Simulation summary

SevenNet-l3i5 (machine-learned potential) run on ZnSnO2 (space group P4mm) (remark: doubtful: it includes the strain energy of another functional's geometry) finished: enthalpy of formation = -1.15 eV per atom
PBE run on TiGe3O8 (space group C2/m), keeping the TiSi3O8 lattice (remark: without LO-TO splitting) finished: ω_max(Γ) = 936 cm-1
SevenNet-0 (machine-learned potential) run on ordered Mg0.5Zn0.5Ga2N2F2 (space group F-43m) finished: lowest ω_opt(Γ) (< 0 if imaginary) = 40.85 cm-1
MS2 run on InSbTe3, two-dimensional structure (remark: doubtful) finished: VBM depth below vacuum = 5.33 eV